beta-SiC, cadmium dopant on a silicon site (Cd_{Si}), charge state +1, 3 unpaired electrons, free-carrier scattering neglected, defect concentration 1 × 10²⁰ cm⁻³; r2SCAN + T-matrix and Boltzmann transport (remark: this method missed its lab check on dopants that give free carriers; the defect's scattering is probably a little low; leaves out scattering by the defect's spin or reorientation); average rate of phonon scattering by defects at 2 THz: 1.5 ns⁻¹; average rate of phonon scattering by defects at 3 THz: 32 ns⁻¹; average rate of phonon scattering by defects at 4 THz: 670 ns⁻¹; average rate of phonon scattering by defects at 6 THz: 53 ns⁻¹; average rate of phonon scattering by defects at 8 THz: 84 ns⁻¹; average rate of phonon scattering by defects at 12 THz: 100 ns⁻¹
corundum-type Ga₂O₃, arsenic dopant on an oxygen site (As_{O}), defect charge -1, concentration 1e20 cm⁻³, carrier-phonon scattering not included; r2SCAN + T-matrix and Boltzmann transport (remark: this method missed its lab check on dopants that give free carriers; the defect's scattering is probably a little low); average rate of phonon scattering by defects at 1.5 THz: 20 ns⁻¹; average rate of phonon scattering by defects at 2 THz: 200 ns⁻¹; average rate of phonon scattering by defects at 3 THz: 200 ns⁻¹; average rate of phonon scattering by defects at 4 THz: 150 ns⁻¹; average rate of phonon scattering by defects at 6 THz: 150 ns⁻¹; average rate of phonon scattering by defects at 8 THz: 190 ns⁻¹
diamond (C), substitutional aluminum dopant (Al_{C}), defect charge -1, concentration 1e20 cm⁻³, carrier-phonon scattering not included; HSE06 (partly with r2SCAN force constants) + T-matrix and Boltzmann transport (remark: the same calculation in r2SCAN missed its lab check on dopants that give free carriers); average rate of phonon scattering by defects at 4 THz: 0.26 ns⁻¹; average rate of phonon scattering by defects at 6 THz: 1.6 ns⁻¹; average rate of phonon scattering by defects at 8 THz: 7.4 ns⁻¹; average rate of phonon scattering by defects at 12 THz: 320 ns⁻¹; average rate of phonon scattering by defects at 16 THz: 150 ns⁻¹; average rate of phonon scattering by defects at 24 THz: 110 ns⁻¹
BN (#216), aluminum at an interstitial site (Alᵢ), defect charge +3, concentration 1e20 cm⁻³, carrier-phonon scattering not included; HSE06 (partly with r2SCAN force constants) + T-matrix and Boltzmann transport (remark: the same calculation in r2SCAN missed its lab check on dopants that give free carriers; the defect's scattering is probably a little low); average rate of phonon scattering by defects at 3 THz: 0.53 ns⁻¹; average rate of phonon scattering by defects at 4 THz: 1.8 ns⁻¹; average rate of phonon scattering by defects at 6 THz: 11 ns⁻¹; average rate of phonon scattering by defects at 8 THz: 62 ns⁻¹; average rate of phonon scattering by defects at 12 THz: 320 ns⁻¹; average rate of phonon scattering by defects at 16 THz: 320 ns⁻¹